First-principles data

Ag3AuBa2In4 [P-4m2] | r2SCAN | ρ × λ (worst axis): 48.1 ×10⁻¹⁶ Ω m²
CaScMg2 [P4/mmm] | r2SCAN | ρ × λ (worst axis): 17.9 ×10⁻¹⁶ Ω m² | spin polarization of the current: -17 %
CaSc2Po4 [P2/m] | r²SCAN+rVV10 shifted to the HSE06 gap | RI (long-wavelength limit): 3.20 | ion-clamped dielectric constant: 10.2 | n(589 nm): 3.97 | long-wavelength refractive-index anisotropy: 0.363 | optical anisotropy Δn (589 nm): 0.544 | photon energy hν at the 1 per micron onset of direct absorption: 1.47 eV
IrPtSi2 [Pmc21] | r2SCAN | shear modulus μ: 106 GPa | Young's modulus E: 272 GPa | Poisson's ratio: 0.29 | density: 12.6 g cm⁻³ | hydrostatic bulk modulus: 212 GPa | universal anisotropy index A^U: 0.24